DFT results

1. NiAgIn₂ (space group P2₁/m, No. 11), on the lattice of NiAgSn2: HSE density of states within about 0.2 eV of the Fermi level 0.400 states/eV per atom
2. Sc₂Te (space group P6₃mc, No. 186): HSE density of states within about 0.2 eV of the Fermi level 0.911 states/eV per atom